Simulation summary

At the DFT (r2SCAN) level, Ti at the Cu/SiO2 coincidence phase boundary, (111) plane of Cu against the O-terminated (0001) plane of α-quartz SiO2 (minimum-energy site, areal solute density 1/0.66 nm⁻², commensurate 4:1 surface cells, θ = 0°, ε(SiO2) = 2.8%, 2.8%) (remark: an idealized interface, with no sites tried inside the SiO2) shows a shortest Ti-O distance from the solute of 1.79 Å, a shortest Ti-Cu distance from the solute of 2.46 Å, a Bader charge of the Ti solute of 1.99 e, a Hirshfeld magnetic moment of the Ti solute of 0.00 μB and a Voronoi volume of the Ti solute of 11.4 Å³.